With r²SCAN+rVV10, we obtain for an isolated Cu adatom on Ta(110) whose top layer contains W at a fraction of 1/4 (remark: the added element's arrangement is assumed) a distance to the nearest W atom (at its lowest site) of 2.50 Å, a height above the clean surface's outermost atom (at its lowest site) of 1.82 Å, a Bader charge (at its lowest site) of -0.40 e and a magnitude of its Hirshfeld spin moment (at its lowest site) of 0.00 μB.
With r²SCAN+rVV10, we obtain for an isolated Mo adatom on W(110) whose top layer contains Mg at a fraction of 1/4 (remark: the added element's arrangement is assumed) a distance to the nearest W atom (at the easiest hop's saddle) of 2.29 Å, a height above the clean surface's outermost atom (at the easiest hop's saddle) of 1.49 Å, a Bader charge (at the easiest hop's saddle) of -0.17 e and a magnitude of its Hirshfeld spin moment (at the easiest hop's saddle) of 2.69 μB.